Calculated properties

Ni₃Rh intermetallic (Pm3̄m) by DFT (r2SCAN) -> maximum atomic magnetic moment μ_max 0.97 μ_B, μ_0M 0.89 T, absolute spin polarisation at the Fermi level 75 %, FM stabilisation energy against the most favourable competing order 75.5 meV per magnetic atom
CoNi₄Sb₄Te (Cmcm) by DFT (r2SCAN) -> maximum atomic magnetic moment μ_max 0.84 μ_B, μ_0M 0.00 T, absolute spin polarisation at the Fermi level 0.00 %, FM stabilisation energy against the most favourable competing order -11 meV per magnetic atom
Tb2FeSi2 (C2/m) by DFT (r2SCAN) (remark: 4f moments left out) -> maximum atomic magnetic moment μ_max 2.42 μ_B, μ_0M 0.00 T, absolute spin polarisation at the Fermi level 0.00 %, FM stabilisation energy against the most favourable competing order -75 meV per magnetic atom
MnSc₃AlHf₂Nb₅O₂₄ (P1̄) by DFT (r2SCAN) (remark: the magnetic order is undecided) -> maximum atomic magnetic moment μ_max 3.24 μ_B, μ_0M 0.11 T, FM stabilisation energy against the most favourable competing order 0.0 meV per magnetic atom
Al₇TiV₇BO₂₈ (P1) by hybrid DFT (HSE06) (remark: the magnetic order is undecided) -> maximum atomic magnetic moment μ_max 1.43 μ_B, μ_0M 0.17 T, FM stabilisation energy against the most favourable competing order 0.0 meV per magnetic atom
VW2Ga2B4 (Immm) by DFT (r2SCAN) (remark: the magnetic order is undecided) -> maximum atomic magnetic moment μ_max 0.27 μ_B, μ_0M 0.00 T, absolute spin polarisation at the Fermi level 0.00 %, FM stabilisation energy against the most favourable competing order -1 meV per magnetic atom
gallium chromium oxide (GaCrO₃) (R32) by r²SCAN+U -> maximum atomic magnetic moment μ_max 2.42 μ_B, μ_0M 0.00 T, FM stabilisation energy against the most favourable competing order -18 meV per magnetic atom
nickel manganese vanadium oxide (Ni₃Mn₃V₄O₁₆) (C2) by r²SCAN+U (remark: the magnetic order is undecided) -> maximum atomic magnetic moment μ_max 4.12 μ_B, μ_0M 0.44 T, FM stabilisation energy against the most favourable competing order -6 meV per magnetic atom
NiMnO2 (R-3m) by r²SCAN+U -> maximum atomic magnetic moment μ_max 4.20 μ_B, μ_0M 0.00 T, FM stabilisation energy against the most favourable competing order -93 meV per magnetic atom
hafnium titanium vanadium silicide (Hf₁₁Ti₃₅VSi) (Pm) by DFT (r2SCAN) -> maximum atomic magnetic moment μ_max 1.84 μ_B, μ_0M 0.00 T, absolute spin polarisation at the Fermi level 0.00 %, FM stabilisation energy against the most favourable competing order -8.1 meV per magnetic atom
Cu2CdGaO4 (I-42m) by DFT (r2SCAN) (remark: the magnetic order is undecided) -> maximum atomic magnetic moment μ_max 0.30 μ_B, μ_0M 0.00 T, absolute spin polarisation at the Fermi level 0.00 %, FM stabilisation energy against the most favourable competing order -4 meV per magnetic atom
Ag₂As₂O₇ (Fd3̄m) by DFT (r2SCAN) (remark: the magnetic order is undecided) -> maximum atomic magnetic moment μ_max 0.34 μ_B, μ_0M 0.00 T, absolute spin polarisation at the Fermi level 0.00 %